DFT results

Q: What does r2SCAN ΔSCF on HSE06 geometries give for a Si atom (bonded to 1 O at 1.87 Å and 3 Si at 2.34 to 2.38 Å; 2.5 Å from the defect's centre; 0.8 Å into the Si from the interface) at interstitial H (charge +1; 1.2 Å into the amorphous SiO2 from the interface) in a stack of Si(110)–SiO2 interface (remark: atoms' shifts narrowly missed their lab check; one small model of the interface; the frozen core made Si's shifts 12% too large in test molecules)?
A: The BE(Si 2p) − mean BE(Si 2p inside defect-free Si) is 1.64 eV.

Task: estimate the PBEsol ΔSCF on r2SCAN geometries result for As on Si's site next to a vacancy of Si in diamond cubic Si (Fd-3m) (charge +1, atom: Si with 3 Si at 2.34 to 2.36 Å and 1 As at 2.41 Å, 2.4 Å from the defect) (remark: such values missed their lab check; one k-point can split like atoms by about 0.3 eV; the frozen core may make Si's shifts 10 to 20% too large).
Answer: Si 2p core-level binding energy shift from the defect-free crystal 0.36 eV

Q: What does HSE06 ΔSCF give for a Si atom (bonded to 1 O at 1.65 Å, 1 N at 1.79 Å and 2 C at 1.80 to 1.92 Å; 1.8 Å from the defect's centre; 0.7 Å into the 4H-SiC from the interface) at a C dangling bond (backed by three Si) (charge -1; 0.7 Å into the 4H-SiC from the interface) in a stack of N-incorporated SiO2 on 4H-SiC(11-20) (remark: atoms' shifts narrowly missed their lab check; one small model of the interface; the frozen core made Si's shifts 12% too large in test molecules)?
A: The change in the same atom's Si 2p binding energy on introducing the defect is -1.10 eV.